Computed values

Calculations on CuAgS2C2O6F6 [R3] with rVV10 (remark: doubtful: the cell and its end members may not have kept one structure) yield a mixing energy relative to AgSCO3F3 and CuSCO3F3 in the R-3 structure of 1.996 meV atom⁻¹.